DFT results

1. orthorhombic La2Se2S (Pnma): DFT-HSE06 E_f -2.32 eV atom⁻¹